First-principles data

GaSn3I3Br2Cl4 (space group P-3)
functional: HSE06+D3
volume: 34.6 Å³/atom

GeO₅S (space group C2/c, no. 15)
functional: HSE06
complexity factor of the electrons in HSE06: 1
electron mass in HSE06, in the lightest direction: 0.52 mₑ
electron mass in HSE06, in the heaviest direction: 0.85 mₑ
least vertical distance from the electrons' band to the next, near its edge, in HSE06: 2.61 eV
assured complexity factor of the electrons in HSE06: 1
assured density-of-states mass of the electrons in HSE06: 0.67 mₑ